Computed values

| Compound | Symmetry | System | Theory | Result | observed |
|---|---|---|---|---|---|
| triclinic ordered RuAsTe0.5Se0.5 | P-1 | - | r2SCAN0 | computed smallest direct gap 2.640 eV | - |
| orthorhombic MoNb2O8 | Cmm2 | biaxially strained by +3% in the (001) plane | GW (G₀W₀@PBEsol) | computed smallest direct gap 2.804 eV | - |
| tetragonal H4MgNa2 | I4/mmm | - | hybrid DFT (HSE06) | computed smallest direct gap 5.034 eV; shear modulus (Hill average) 24.50 GPa; Young's modulus (Hill average) 58.53 GPa; elastic constant C11 62.26 GPa; elastic constant C12 12.94 GPa; elastic constant C13 19.27 GPa | - |
| monoclinic C3H8ClNO4 | P2_1/c | - | PBE0 | computed smallest direct gap 9.133 eV | - |
| monoclinic Ba6SSe3Te2 | C2/m | - | DFT (PBEsol) | computed smallest direct gap 1.601 eV | - |
| tetragonal GeO6Sn2Zn3 | P4mm | 2 GPa | hybrid DFT (HSE06) | computed smallest direct gap 2.528 eV | - |
| trigonal NiO6PtSr2 | P-3m1 | - | DD-PBE0 | computed smallest direct gap 2.557 eV | - |
| triclinic C6H10INPbS2 | P-1 | - | DFT (LDA) | computed smallest direct gap 2.877 eV | - |
| triclinic potassium hydrogen selenite | P-1 | - | DFT (LDA) | computed smallest direct gap 4.413 eV | - |
| Cu2CdGeTe4 | Ama2 | - | hybrid DFT (HSE06) | computed smallest direct gap 0.440 eV | - |
| ZnTe | P6422 | -3.6% biaxial strain in the (11-20) plane, other dimensions held | DFT (r2SCAN) | computed smallest direct gap 1.194 eV | unstrained ZnTe (cubic, F-43m): band gap = 2.25 eV (300 K) |
| tetragonal MgO7Pb2Si2 | P-42_1m | fixed Ca2MgSi2O7 cell | DD-r2SCANH | computed smallest direct gap 4.733 eV | - |
| trigonal ordered Cd0.375Hg0.25Zn0.375S | P3m1 | -1.5% [0001] uniaxial strain | r2SCANh | computed smallest direct gap 1.633 eV | - |
| monoclinic AgF6Rb2Tl | C2/m | +2% [100] uniaxial strain | LMBJ | computed smallest direct gap 2.758 eV | - |
| triclinic C14H12Br4 | P-1 | 1 GPa | HSE06+D3 | computed smallest direct gap 3.578 eV; hole mass (harmonic mean over directions) 1.560 m_e | - |
| orthorhombic scandium(III) sulfide | Fddd | biaxially strained by -1.2% in the (001) plane | DD-PBE0 | computed smallest direct gap 1.859 eV | unstrained Sc2S3 (Fddd): band gap = 2.8 eV |